DFT results

KIr2Ge2 [No. 139] | r²SCAN, harmonic | lowest Γ-point optical phonon frequency (r2SCAN, negative if imaginary) 115 cm^-1 | max. phonon frequency at q = 0 (r2SCAN, without NAC) 247 cm^-1 | ω_min at cell-doubling q-points (r2SCAN, negative if imaginary) -37 cm^-1 | largest imaginary phonon frequency (r2SCAN, given as negative, 0 if none) -37 cm^-1 | maximum phonon energy ħω_max (r²SCAN) 249 cm^-1
YHfN2 [No. 227] | r2SCAN | volume per atom 13 Å3/atom